DFT results

LaPtAl (#189) by r2SCAN → E_f -1.11 eV atom⁻¹
MnWF6 (R-3) by r2SCAN+U → site-averaged Mn spin moment (incl. induced contributions) 5 μB, site-averaged W spin moment (incl. induced contributions) 2 μB
BaTeF₆ (#12) by r2SCAN shifted to the HSE06 gap → optical absorption edge at 1 μm⁻¹ (direct transitions only) 5.65 eV, theoretical onset–gap separation (E_onset − E_gap) 0.00 eV, optical absorption edge at 10 μm⁻¹ (direct transitions only) 5.74 eV, α_direct at λ = 589 nm 0.00 per μm, maximum theoretical PV efficiency for a 0.5-micrometer-thick absorber (direct absorption only) 0.0 %
Fr2NaMnAs2 (Ibam) by r2SCAN+rVV10 → magnetization 0.24 T, spin polarisation at the Fermi level 100 %
Ni₃Pt (#44) by HSE06 → theoretical bandgap energy 0.00 eV
Au₃GaAl₂ (#11) by r2SCAN → free-carrier plasma energy without interband screening 5.53 eV, minimum unscreened ħω_p over polarizations 4.40 eV, first (lowest) plasmon energy 13.19 eV, −Re(ε)/Im(ε) at a wavelength of 633 nm 0.16, solar absorptance of an opaque sample 33 %, luminous transmittance of a 10 nm thick film 16 %
La₄Ni₃Pd (#25) by r2SCAN → N(EF) 0.72 per eV per atom
Tm₂Pd₂Pb (#127) by r2SCAN → interband ε2 at 0.5 eV 48, interband ε2 at 0.75 eV 44, interband ε2 at 1 eV 42, interband ε2 at 1.25 eV 26, interband ε2 at 1.5 eV 18, interband ε2 at 2 eV 18
Rb₃OCl (#62) by r2SCAN+rVV10 → mean atomic volume 28.5 Å³/atom
LaMgPt₂Si₂ (#164) by r2SCAN → Vzz(La) -4.13 ×10²¹ V/m², (Vxx − Vyy)/Vzz at the La site 0.00, abs(CQ) for La 20.6 MHz, maximum lanthanum nuclear quadrupole resonance (NQR) frequency 4.41 MHz, Vzz(Mg) 0.70 ×10²¹ V/m², (Vxx − Vyy)/Vzz at the Mg site 0.00
Bi₂NiPtO₈ (#10) by r2SCAN+U → theoretical bandgap energy 0.00 eV
double perovskite Ba₂MgTeO₆ by r2SCAN → K0 126 GPa
NaCd₆F₁₂ (#148) by r2SCAN → 4d-projected local density of states at the Fermi level per eV per cadmium atom 0.00, 2p-projected local density of states at the Fermi level per eV per fluorine atom 0.015
SrAu5Sb2 (Immm) by r2SCAN → average partial charge on strontium by Bader partitioning 1.51 e, average partial charge on gold by Bader partitioning -0.45 e, average partial charge on antimony by Bader partitioning 0.36 e
Pt₃IrTe₈ (#12) by r2SCAN+rVV10 → ωp 3.55 eV, rms electron group velocity at EF 8.09 ×10⁵ m/s, ρλ 33.7 ×10⁻¹⁶ Ω m², minimum unscreened plasma frequency 2.84 eV, largest principal plasma frequency 3.88 eV, ρλ along the most favorable axis 28.5 ×10⁻¹⁶ Ω m²
Pd₃AuBi₂Sb₆ (#148) by r2SCAN → R(450 nm) 66 %, R(550 nm) 64 %, R(633 nm) 63 %, R(650 nm) 63 %
YCo₂Sn₂ (#11) by r2SCAN → G 25.8 GPa, elastic modulus (E) 70.4 GPa, Poisson's ratio σ 0.36, crystal density 7.62 g cm⁻³, bulk modulus under hydrostatic loading 85.5 GPa, universal anisotropy index (5G_V/GR + KV/KR − 6) 0.93
Rb₅PuO₆ (#12) by r2SCAN → m*h (3° off [101]) 3.9 mₑ, b-axis hole mass mh,b 5.0 mₑ, m*h (5° off [101̄]) 7.4 mₑ
Au₂O(SeO₃)₂ (#32) by r2SCAN → bandgap (r2SCAN, SOC not included) 1.70 eV
ScTaSn (#129) by r2SCAN → position of the reflectivity dip 550 nm, reflectivity at the dip 49 %
NaMo6Br13 (P-1) by r2SCAN+U+rVV10 → CBM effective mass 17.00 mₑ
TaAuZn (#129) by r2SCAN → R(450 nm) 56 %, R(550 nm) 64 %, R(633 nm) 62 %, R(650 nm) 61 %
LaPt2Zn9 (I41/amd) by r2SCAN → average partial charge on lanthanum by Bader partitioning 1.50 e, average partial charge on platinum by Bader partitioning -1.25 e, average partial charge on zinc by Bader partitioning 0.11 e
Ti5In2Sb (I4/mmm) by r2SCAN → theoretical band gap with SOC 0.00 eV